Calculated properties

compound & case & functional & remark & result \\
\hline
a free-standing (101) film of 5 cation layers cut from tetragonal (P42/nmc) HfO2 & indexed on a 3.6 × 3.6 × 5.2 Å cell, with 1 H2O taken up on each face per 45 Å² cell & r2SCAN+rVV10 & not checked against measurements; sensitive to the arrangement of H; the k-mesh can miss a band edge & electron affinity from the bulk CBM, averaged over both surfaces 2.05 eV \\
Pca2_1 ZrO2 (010) slab in vacuum (6 cation layers) & polar axis [001], NH occupying surface O sites at a coverage of 2 per 27 Å² on each face & HSE06 on r2SCAN+rVV10 geometries & not checked against measurements; sensitive to the arrangement of H; the k-mesh can miss a band edge & electron affinity from the bulk CBM, averaged over both surfaces 1.37 eV \\
nonpolar o-phase (Pbcn) Hf0.5Zr0.5O2 (011) film with 7 layers of metal ions and vacuum on both sides & clean slab, Hf and Zr on alternating planes, indexed to a 4.9 × 5.7 × 5.2 Å bulk cell & HSE06 on r2SCAN+rVV10 geometries & not checked against measurements; the k-mesh can miss a band edge & electron affinity from the bulk band edge for the surface with the higher vacuum level 2.41 eV; electron affinity E_vac − EC (bulk EC, lower of the two faces' vacuum levels) 2.15 eV \\